rhombohedral Fe2 La1 Na1 O6 in R32, no. 155 was studied in r2SCAN, where its volume per atom equals 10.8 A^3/atom.